First-principles data

We ran MACE-MPA-0+D3(BJ) (machine-learned potential) on a sheet of SnPtS3Se (+3% uniaxial strain along a shortest lattice vector) and found that its ΔE vs. the undeformed cell is 7.324 meV atom⁻¹ and its uniaxial stress as force per unit width (positive for tension) is 2.050 N/m.

When Ge7C (space group Amm2) is calculated with MS2 (remark: doubtful: it includes the strain energy of another functional's geometry), the formation energy from the elements is 0.41 eV/atom.

We ran WC on the yttrium lead carbide Y₃PbC (space group Pm3̄m) (cell parameters taken from La₃PbC) and found that its average DOS within approximately ±0.2 eV of the Fermi level is 0.593 states/eV per atom.

When hcp technetium (under uniaxial strain of +2.4% in the [11̄00] direction) is calculated with r2SCAN, the average DOS within approximately ±0.2 eV of the Fermi level is 0.997 states/eV per atom, the average v_F is 5.000 10⁵ m/s and the uniaxial stress (+ tensile, − compressive) is 8.311 GPa.

When ZrSi₅N₈ (space group R3̄m) is calculated with GFN1-xTB (tight binding), the lowest ω_opt(Γ) (< 0 if imaginary) is 154.5 cm-1.

When RuAg₄ intermetallic (space group P1̄) is calculated with LDA (remark: not the ground state), the average volume per atom is 15.6 Å³ per atom.

When TaWMo4P6 (space group Pmm2) (+1.6% biaxial strain in the (010) plane) is calculated with PBE, the average DOS within approximately ±0.4 eV of the Fermi level is 0.425 states/eV per atom.

When WReS2Te2 (space group P3m1) is calculated with rVV10, the calculated band-gap energy is 0.00 eV.